{"formula": "amorphous In-Ga oxide (In:Ga = 1:5)", "case": "In atom (bonded to 5 O; 2.32 Å from the defect) at an O vacancy holding two H (charge +2; as one H on metal and a hydroxyl; the missing O was bonded to 1 In and 2 Ga; nearest metals Ga at 1.8 Å, Ga at 1.9 Å, In at 2.3 Å, Ga at 3.1 Å and Ga at 3.3 Å)", "xc": "r²SCAN", "remark": "such values missed their lab check, which had only other elements; a learned potential made the glass", "quadrupole coupling C_Q of ¹¹⁵In [MHz]": -114, "field-gradient asymmetry η": 0.51}
{"formula": "reaction TiCp2* → Ti(Cp)* + (Cp)* on Si/Ti-terminated Ti5Si3(0001)", "xc": "rev-vdW-DF2", "remark": "the program warned about an electronic state", "Ti-C distance in the transition state (breaking bond) [Å]": 2.95, "magnitude of the transition state's imaginary frequency (rigid slab) [cm-1]": 74, "zero-point correction to the forward barrier [eV]": 0.14}
{"formula": "gaseous SiMe2(OSiH3)", "case": "name: dimethyl(siloxo)silicon", "xc": "G0W0@ωB97X-D3(BJ)//ωB97X-D3(BJ)", "remark": "not checked against measurements", "binding energy of occupied level 7 (counted from the highest, with levels of like energy grouped) [eV]": 13.3, "binding energy of occupied level 8 (counted from the highest, with levels of like energy grouped) [eV]": 13.6, "binding energy of occupied level 9 (counted from the highest, with levels of like energy grouped) [eV]": 13.8, "binding energy of occupied level 10 (counted from the highest, with levels of like energy grouped) [eV]": 14.1, "binding energy of occupied level 11 (counted from the highest, with levels of like energy grouped) [eV]": 14.5, "binding energy of occupied level 12 (counted from the highest, with levels of like energy grouped) [eV]": 14.7}
{"formula": "N vacancy near the Si3N4/polar-GaN interfaces", "case": "depth 3.7 Å in a-Si3N4 from interface 2 with the N face (000-1) of GaN, site with 3 Si neighbours", "xc": "HSE", "remark": "one site in one model; includes a wider rearrangement of the stack; the carrier is trapped on other atoms nearby; not converged with the cell's size; this method missed its lab check; includes rebonding", "mass-weighted displacement ΔQ between the charge states (+1/0) [amu^½ Å]": 13.2}
{"formula": "amorphous InZnO_x (In/Zn = 1/5)", "case": "Zn atom (bonded to 4 O; 3.53 Å from the defect) at an O vacancy holding two H (charge 0; as two H on metals; the missing O was bonded to 2 In and 2 Zn; nearest metals Zn at 2.1 Å, Zn at 2.1 Å, In at 2.2 Å, In at 2.8 Å and Zn at 3.2 Å)", "xc": "LAK on r2SCAN geometries", "remark": "such values missed their lab check; a learned potential made the glass", "quadrupole coupling C_Q of ⁶⁷Zn [MHz]": 8.5}
{"formula": "the reaction NH3* → NH2* + H* on Mo(110) precovered with 2.3 (EtCp) per nm²", "case": "1.75 nm² cell", "xc": "harmonic transition-state theory on rev-vdW-DF2", "remark": "this method missed its lab check on clean surfaces' barriers", "log10 of the forward rate constant in s⁻¹ (200 °C)": 9.0, "log10 of the forward rate constant in s⁻¹ (300 °C)": 9.7, "log10 of the forward rate constant in s⁻¹ (400 °C)": 10.2, "log10 of the backward rate constant in s⁻¹ (300 °C, per site at unit coverages)": -1.2}
{"formula": "stibnite Sb2S3", "case": "nitrogen interstitial defect", "xc": "HSE", "remark": "a lower state may be missing; a charge may not be stable; this method missed its lab check", "transition level above valence band (+4/+3) [eV]": 0.43, "transition level below conduction band (+4/+3) [eV]": 1.41}
{"formula": "fluorinated monoclinic HfO2(-111) surface (18.3 F/nm²)", "case": "C atom (bonded to 3 H and C; C-C 1.50 Å) of intact adsorbed Si(OEt)4, surface concentration Γ = 0.76 nm⁻²", "xc": "r2SCAN+rVV10", "remark": "the surface is metastable, as it has a lower form; a bond of the surface opens", "bond length C-H [Å]": 1.09, "height above the adsorbate-free surface's top heavy atom [Å]": 2.6}
{"formula": "β-Si3N4(0001) surface terminated with 6.0 NH2 and 6.0 NH per nm²", "case": "band of the symmetric N-H stretch of hydrogen-bonded NH2 bonded to Hf and Si (one mode per cell) at the reacting site after the step N-H* + HfI4 → N-HfI3* + HI, cell area 1.5 nm²", "xc": "rev-vdW-DF2", "remark": "such values missed their lab check in r2SCAN+rVV10; the product may have lower forms", "harmonic wavenumber [cm-1]": 3289}
{"formula": "vacant O site in amorphous In–Ga–Zn oxide (In:Ga:Zn = 3:1:1)", "case": "model 1 (168 atoms/cell)", "xc": "HSE06 (relaxed in HSE06) + transition-state theory with r2SCAN prefactors", "remark": "a learned potential made the glass; not checked against measurements", "log10 of the diffusivity's Arrhenius prefactor in cm²/s (charge +2, 100 to 400 °C)": -0.5}
{"formula": "a free-standing (010) film of 6 cation layers cut from polar orthorhombic (Pca21) ZrO2", "case": "polar axis c, 2×1 cell, bare, doped with 1 Al for Zr and 1 interstitial H per 54 Å² cell, dopants in the second cation layer", "xc": "r2SCAN+rVV10", "remark": "not checked against measurements", "mean change on doping in the bond vectors of cation layer 1 (counted from the face near the dopants) [Å]": 0.25, "mean change on doping in the bond vectors of cation layer 2 (counted from the face near the dopants) [Å]": 0.35, "mean change on doping in the bond vectors of cation layer 3 (counted from the face near the dopants) [Å]": 0.15, "mean change on doping in the bond vectors of cation layer 4 (counted from the face near the dopants) [Å]": 0.06, "mean change on doping in the bond vectors of cation layer 5 (counted from the face near the dopants) [Å]": 0.03, "mean change on doping in the bond vectors of cation layer 6 (counted from the face near the dopants) [Å]": 0.01}
{"formula": "hydroxylated α-Al2O3(0001), with 15.3 bridging OH per nm²", "case": "reaction Ni(CO)4 → Ni(CO)3* + CO (neutral ligand's displacement), 1.37 nm² cell", "xc": "transition-state theory on HSE06-D3(BJ)//r2SCAN+rVV10", "remark": "not checked against measurements", "log10 of the rate of crossing the barrier in s⁻¹ (from the gas at 1 Torr, per free site, 100 °C)": -3.4, "log10 of the rate of crossing the barrier in s⁻¹ (from the gas at 1 Torr, per free site, 200 °C)": -2.1, "log10 of the rate of crossing the barrier in s⁻¹ (from the gas at 1 Torr, per free site, 300 °C)": -1.2, "log10 of the rate of crossing the barrier in s⁻¹ (from the gas at 1 Torr, per free site, 400 °C)": -0.5, "log10 of the rate constant of crossing the barrier in s⁻¹ (from the adsorbed state, 100 °C)": 1.6, "log10 of the rate constant of crossing the barrier in s⁻¹ (from the adsorbed state, 200 °C)": 4.2}
{"formula": "4H-SiC:Mn (P63mc, [Mn] = 1.3×10²¹ cm⁻³, 2.78% of Si sites)", "case": "neutral impurity under periodic boundary conditions, cubic-like (k) site surrounded by 4 C, site-symmetry group 3m, cell held at the undoped r2SCAN lattice, without spin-orbit coupling", "xc": "TASK on r2SCAN geometries", "remark": "not checked against measurements; another form is close in energy, and other methods may prefer it", "calculated mean energy of the lowest majority-spin impurity band in the gap (above the valence band edge) [eV]": 1.06, "calculated bottom of the lowest majority-spin impurity band in the gap (above the valence band edge) [eV]": 0.77, "calculated top of the lowest majority-spin impurity band in the gap (above the valence band edge) [eV]": 1.53, "filling of the lowest majority-spin impurity band in the gap [%]": 85, "share on Mn of the lowest majority-spin impurity band in the gap [%]": 48, "share on Mn's neighbors of the lowest majority-spin impurity band in the gap [%]": 27}
{"formula": "Ge4Se3S", "sg": "P-1", "case": "P on Ge's site, an ordered alloy, on the 2i site with 1 S + 2 Se neighbours at a mean 2.53 Å, with the pure elements as reservoirs", "xc": "rev-vdW-DF2 with HSE06 band edges", "remark": "not checked against measurements", "formation energy with Fermi level in mid gap [eV]": 1.16, "most stable charge with Fermi level in mid gap [e]": 1}
{"formula": "Si–N bond cleavage by H3PO4 together with H3O⁺ in the silicon nitride cluster model Si(OH)F2-NHSiH3 in aqueous solution", "case": "associative route in 1 M pre-associated etchant with 3 extra explicit solvent waters", "xc": "B3LYP-D4/C-PCM", "remark": "this method missed its lab check; ωB97M-V's Si-N barriers are far below those from measured etch rates", "Gibbs energy rise at 25 °C (between the two points that set ωB97M-V's barrier) [kJ/mol]": 47.8}
{"formula": "zeta-Nb2O5", "case": "tantalum dopant on a niobium site", "xc": "HSE", "remark": "a further charge may be stable", "only stable charge [e]": 0.00}